DFT results

Compound & Space group & System & Theory & Remark & Result \\
\hline
geikielite (MgTiO3) & R-3 & neutral Ti-on-Mg antisite, 40-atom cell, from the pure elements & PBEsol & - & E$_{f}$ 0.73 eV \\
Ta$_{4}$WTiC$_{6}$ & C2/m, monoclinic & (010) slab, 4.7 Å thick film & r2SCAN+rVV10 & doubtful: it includes the strain energy of another functional's geometry & surface formation energy 3.95 J m⁻² \\